Calculated properties

Compound; Space group; Case; Theory; Surface energy [J/m2]
TlInCl2; Fm-3m; (211) surface; r2SCAN+rVV10; 0.3